Compound, Symmetry, Case, Theory, Remark, ²⁷Al isotropic hyperfine coupling constant [MHz], ²⁷Al dipolar hyperfine coupling b (A_∥ = a_iso + 2b) [MHz]
α-aluminum oxide, "R3̄c, No. 167", "Ca atom occupying an Al lattice site adjacent to a Cl atom occupying an O lattice site, charge +1, spin 1/2, about C1 symmetry, nucleus: Al with 6 O at 1.80 to 2.04 Å, 2.01 Å from the atom with the most spin", PBEsol on HSE06 geometries, the isotropic part lacks core polarization, -11.6, 0.66
wurtzite aluminum nitride, "P6₃mc, No. 186", "Ge atom occupying an Al lattice site adjacent to a missing Al atom, charge +1, spin 3/2, about Cs symmetry, nucleus: Al with 4 N at 1.87 to 1.88 Å, 1.88 Å from the atom with the most spin, mean of 2 alike", DD-PBE0 on HSE06 geometries, the isotropic part lacks core polarization, -9.37, 0.43